Computed values

formula; space group; case; method; result
matlockite-type SrClF; P4/nmm; -; HSE; calculated band gap Eg 7.37 eV
Ti5Si3C; P63/mcm; -; r²SCAN; bulk modulus 161 GPa
SrMg5Ge2; Immm, no. 71; Cd_i; r²SCAN; "Eb of one added Cd atom -1.51 eV; relaxation volume Ω_rel of an interstitial cadmium atom 26.1 Å³; ΔM_tot of the cell on adding one Cd atom 0.00 Bohr magnetons"
Zr2TlN MAX phase; -; -; r²SCAN; magnetic moment per atom 0.00 μ_B/atom
Y2AuSn; Amm2; -; r²SCAN; bulk modulus 78 GPa
Nb3Ni3Ga2 (110) surface; Cmcm, no. 63; non-spin-polarized; r²SCAN; work function 3.76 eV
Co2Ge; Pnma, no. 62; non-spin-polarized; r²SCAN; heat of formation 0.08 eV atom⁻¹
Hf4N5; I4/m, no. 87; dilute solid solution of silver; DFT-LDA; "silver heat of solution 2.57 eV; ΔH_sol(Ag) at saturation 2.57 eV; Ag solute misfit volume ΔV 6.3 Å³"
Ba24MnVW6O48; Fm-3m; no spin; HSE; density ρ 6.43 g/cm³
LiAg3Cu4Al8Te16; I-4, no. 82; -; HSEsol; calculated band gap Eg 2.23 eV
Fe2Ni5Ga (110) surface; Fmmm, no. 69; -; RPBE; "hydrogen adsorption energy calculated with the RPBE functional -0.49 eV; RPBE Ead(OH) -0.21 eV; RPBE adsorption energy of H relative to that of OH -0.29 eV"
Co2Ge3Se3; R-3, no. 148; -; HSE; "calculated minimum direct energy gap 1.28 eV; calculated band gap in the presence of spin-orbit coupling 1.15 eV"
MgTe2O5; Pbcn; -; HSE; calculated minimum direct energy gap 3.34 eV
Li4Ta3NbO12; R3, no. 146; -; r²SCAN; magnetic moment per atom 0.00 μ_B/atom
L21 Co2FeGe (211) surface; -; -; r²SCAN; work function 4.28 eV
CaAgBi2; P4/nmm; neutral Bi vacancy, Bi-rich; r²SCAN+rVV10; defect formation energy 0.55 eV